Computed values

- gaseous Pt(CO)3(SMe2), name: tricarbonyl(dimethyl sulfide)platinum: ωB97X-D3(BJ) Hirshfeld charge on the Pt atom 0.09 e, least positive Hirshfeld charge on one carbonyl ligand -0.09 e, most positive Hirshfeld charge on one carbonyl ligand -0.07 e, Hirshfeld charge on the dimethyl sulfide ligand 0.16 e